Simulation summary

formula & case & method & absorption coefficient at 589 nm [per μm] & limiting solar efficiency of a film 500 nm thick [%] & electronic permittivity by independent particles \\
\hline
pseudobrookite-type FeTi$_2$O$_5$ & gap: own, wavelength: 589, thickness: 500 & r²SCAN+U with independent particles and r²SCAN+U's gap & 4.05 & 27.4 & 5.50 \\